Formula	Space group	System	Functional	Remark	Result
cubic PbZrO3	Pm-3m, No. 221	-	PBEsol	-	enthalpy of formation -2.48 eV atom⁻¹
ordered In0.5Ga0.5As0.5Sb0.5	Pmm2, No. 25	+0.75% (001) biaxial strain	PET-OMAD-S (machine-learned potential)	without LO-TO splitting	top zone-centre optical mode 217 cm-1